Q: What does r²SCAN+rVV10 give for LaTe2S in Cmcm, orthorhombic?
A: The shear modulus of elasticity is 27.5 GPa, the tensile modulus is 69.3 GPa, the Poisson's ratio is 0.26, the calculated density is 6.17 g/cm³, the bulk modulus B is 42.2 GPa and the AU is 2.1.

Task: estimate the r2SCAN result for Li2AuSn2 in I4_1/amd, tetragonal.
Answer: shear modulus of elasticity 24.3 GPa, tensile modulus 63.4 GPa, Poisson's ratio 0.31, calculated density 7.18 g/cm³, bulk modulus B 54.7 GPa and AU 1.1